Relaxed structures from a DFT study of N on C's site next to S on C's site in C (Fd-3m)

They can include metastable forms, forms that only their symmetry keeps from distorting, and reference structures, such as a clean host or a free molecule. Many lattices were held, and may come from another functional. Learned potentials proposed many of the starting structures, and made any amorphous part.

A supercell with the defect (214 C, 1 N and 1 S atoms, charge +2, net moment 1 μB), relaxed in HSE06:
216
Lattice="0 0 10.6793 0 -10.6793 0 10.6793 0 0" pbc="T T T"
C 0.444 -10.232 0.445
C 4.008 -10.237 0.446
C 7.566 -10.236 0.446
C 2.228 -8.464 0.448
C 5.803 -8.473 0.448
C 9.339 -8.461 0.446
C 0.418 -6.697 0.445
C 7.567 -6.678 0.446
C 5.794 -4.898 0.448
C 9.334 -4.892 0.443
S 2.168 -4.838 0.388
C 0.396 -3.066 0.438
C 4.027 -3.088 0.445
C 7.562 -3.113 0.445
C 2.223 -1.324 0.443
C 5.791 -1.329 0.445
C 9.33 -1.321 0.444
C 4.055 -6.725 0.477
C 3.12 -9.353 1.34
C 6.684 -9.354 1.338
C 10.237 -9.344 1.335
C 1.351 -7.568 1.331
C 4.934 -7.604 1.35
C 8.455 -7.569 1.336
C 6.683 -5.79 1.34
C 10.223 -5.784 1.334
C 4.899 -4.021 1.331
C 8.45 -4.003 1.336
C 3.114 -2.213 1.333
C 6.674 -2.227 1.335
C 10.206 -2.197 1.336
C 1.333 -0.44 1.336
C 4.899 -0.446 1.336
C 8.45 -0.441 1.335
C 1.225 -3.894 1.409
N 3.309 -5.979 1.529
C 2.226 -10.236 2.228
C 5.791 -10.241 2.229
C 9.345 -10.232 2.227
C 0.45 -8.454 2.23
C 4.017 -8.477 2.237
C 7.571 -8.46 2.229
C 5.807 -6.687 2.237
C 9.343 -6.677 2.228
C 0.418 -4.894 2.247
C 7.567 -4.896 2.228
C 2.225 -3.088 2.247
C 5.784 -3.12 2.23
C 9.334 -3.109 2.227
C 0.439 -1.325 2.227
C 4.008 -1.333 2.228
C 7.563 -1.335 2.227
C 2.257 -6.725 2.275
C 4.055 -4.927 2.275
C 4.904 -9.357 3.123
C 1.338 -9.349 3.119
C 8.459 -9.347 3.117
C 6.687 -7.574 3.123
C 10.238 -7.565 3.115
C 1.351 -5.781 3.118
C 8.456 -5.787 3.118
C 3.111 -4.021 3.118
C 6.679 -4.008 3.119
C 10.218 -4 3.13
C 1.33 -2.209 3.13
C 4.895 -2.229 3.115
C 8.451 -2.223 3.118
C 3.117 -0.446 3.118
C 6.677 -0.449 3.117
C 10.232 -0.441 3.118
C 3.13 -7.604 3.154
C 4.934 -5.8 3.154
C 0.445 -10.234 4.007
C 4.009 -10.241 4.011
C 7.567 -10.237 4.007
C 2.228 -8.473 4.023
C 5.791 -8.461 4.011
C 9.347 -8.456 4.007
C 0.45 -6.68 4.004
C 4.017 -6.687 4.027
C 7.571 -6.679 4.01
C 2.228 -4.898 4.014
C 5.803 -4.898 4.023
C 9.339 -4.895 4.011
C 0.442 -3.111 4.011
C 4.01 -3.12 4.004
C 7.565 -3.114 4.007
C 2.225 -1.329 4.011
C 5.787 -1.338 4.007
C 9.343 -1.333 4.006
C 3.119 -9.354 4.904
C 6.679 -9.349 4.898
C 10.235 -9.345 4.895
C 1.339 -7.57 4.898
C 4.904 -7.574 4.907
C 8.459 -7.568 4.896
C 3.12 -5.79 4.903
C 6.684 -5.789 4.904
C 10.236 -5.785 4.893
C 1.334 -4.004 4.897
C 4.9 -4.008 4.898
C 8.452 -4.005 4.897
C 3.115 -2.227 4.893
C 6.675 -2.226 4.895
C 10.231 -2.222 4.896
C 1.335 -0.443 4.897
C 4.898 -0.449 4.896
C 8.455 -0.445 4.896
C 2.226 -10.236 5.786
C 5.787 -10.237 5.787
C 9.344 -10.234 5.785
C 0.445 -8.456 5.785
C 4.009 -8.46 5.791
C 7.567 -8.457 5.787
C 2.227 -6.678 5.787
C 5.791 -6.679 5.791
C 9.345 -6.677 5.783
C 0.444 -4.894 5.782
C 4.008 -4.896 5.787
C 7.566 -4.896 5.786
C 2.225 -3.113 5.783
C 5.787 -3.114 5.784
C 9.341 -3.112 5.783
C 0.443 -1.332 5.783
C 4.007 -1.335 5.783
C 7.565 -1.334 5.785
C 1.335 -9.347 6.672
C 4.898 -9.347 6.678
C 8.455 -9.346 6.674
C 3.117 -7.569 6.675
C 6.677 -7.568 6.678
C 10.233 -7.568 6.67
C 1.333 -5.786 6.669
C 4.899 -5.787 6.675
C 8.45 -5.786 6.669
C 3.117 -4.003 6.669
C 6.677 -4.005 6.671
C 10.229 -4.003 6.667
C 1.333 -2.22 6.667
C 4.898 -2.223 6.67
C 8.453 -2.224 6.673
C 3.116 -0.441 6.669
C 6.676 -0.445 6.674
C 10.233 -0.444 6.673
C 0.443 -10.232 7.562
C 4.007 -10.233 7.565
C 7.565 -10.234 7.564
C 2.226 -8.461 7.559
C 5.787 -8.456 7.567
C 9.343 -8.455 7.563
C 0.44 -6.677 7.554
C 4.008 -6.678 7.563
C 7.563 -6.677 7.565
C 2.223 -4.893 7.554
C 5.792 -4.895 7.559
C 9.33 -4.893 7.55
C 0.438 -3.108 7.553
C 4.007 -3.109 7.554
C 7.563 -3.112 7.562
C 2.224 -1.321 7.55
C 5.786 -1.333 7.563
C 9.342 -1.332 7.562
C 1.331 -7.58 8.438
C 3.114 -5.784 8.442
C 10.207 -5.787 8.426
C 1.328 -3.998 8.431
C 4.91 -4 8.438
C 8.448 -4.003 8.449
C 3.117 -2.197 8.426
C 10.23 -2.221 8.449
C 1.334 -0.438 8.449
C 3.115 -9.344 8.456
C 6.676 -9.346 8.455
C 10.231 -9.346 8.451
C 4.896 -7.565 8.457
C 8.451 -7.568 8.452
C 6.674 -5.785 8.456
C 6.676 -2.222 8.451
C 4.898 -0.441 8.452
C 8.453 -0.444 8.453
C 2.225 -10.232 9.343
C 5.787 -10.234 9.344
C 9.342 -10.232 9.342
C 0.442 -8.461 9.341
C 4.01 -8.454 9.35
C 7.565 -8.457 9.344
C 2.225 -6.697 9.317
C 5.785 -6.68 9.35
C 9.334 -6.676 9.339
C 0.396 -4.887 9.295
C 4.027 -4.894 9.317
C 7.563 -4.895 9.343
C 2.218 -3.066 9.295
C 5.791 -3.111 9.341
C 9.333 -3.108 9.337
C 0.438 -1.323 9.337
C 4.007 -1.325 9.339
C 7.563 -1.332 9.342
C 1.224 -5.859 10.123
C 3.19 -3.894 10.123
C 1.334 -9.347 10.233
C 4.9 -9.349 10.237
C 8.452 -9.347 10.234
C 3.111 -7.568 10.25
C 6.679 -7.57 10.237
C 10.219 -7.58 10.229
C 4.898 -5.781 10.25
C 8.45 -5.786 10.232
C 6.677 -4.004 10.233
C 10.212 -3.998 10.227
C 1.328 -2.202 10.227
C 4.91 -2.209 10.229
C 8.448 -2.22 10.232
C 3.117 -0.44 10.232
C 6.677 -0.443 10.234
C 10.229 -0.438 10.232
